DFT results

Crystal  Space group  Case  Theory  Remark  Density of states within about 0.4 eV of the Fermi energy [states/eV per atom]
RbAu4In6  P-6m2  neutral Au-on-In antisite (4-fold site), 33-atom cell  optB88-vdW  doubtful  0.327
face-centered cubic magnesium metal  -  neutral H interstitial defect (H_i), 36-atom supercell  LAK  -  0.404
LaSn2Pb  P4/mmm  -  DFT-r2SCAN  -  0.551
PtTe  R-3m  neutral O interstitial defect (O_i), 28-atom supercell  rev-vdW-DF2  -  0.447